DFT results

Eu₂ScNbO₆ (No. 12) by r²SCAN => bulk modulus 168 GPa
BaPbTi₂O₆ (No. 99) by r²SCAN => bulk modulus 88 GPa
LiPt2Ga (I4/mmm) by r²SCAN => bulk modulus 170 GPa
Mo4BP3 (Cmcm) by r²SCAN => bulk modulus 241 GPa
PtCdPb (No. 62) by r²SCAN => bulk modulus 74 GPa
Tl3SbS3 (R3m) by r²SCAN => bulk modulus 18 GPa
Co2B (P6222) by r²SCAN => bulk modulus 283 GPa
La₄ZrSnSb₄ (No. 87) by r²SCAN => bulk modulus 59 GPa
Mo2N (Pnnm) by PBE => bulk modulus 294 GPa; vs observed: Mo2N (phase not stated): bulk modulus = 301 GPa
CeMg₂Ni₈B (No. 166) by r²SCAN => bulk modulus 160 GPa
YOsIrB₂ (No. 22) by PBE => bulk modulus 197 GPa
MgPO₃F (No. 148) by r2SCAN+rVV10 => bulk modulus 46 GPa
Tl₄(SeO₃)(SeO₄) (No. 8) by r2SCAN+rVV10 => bulk modulus 29 GPa
BaCuAl₄Ge₂ (No. 123) by r²SCAN => bulk modulus 63 GPa
CaFe₂AsP (No. 123) by r²SCAN => bulk modulus 61 GPa
Mo₃B₂ (No. 65) by r²SCAN => bulk modulus 311 GPa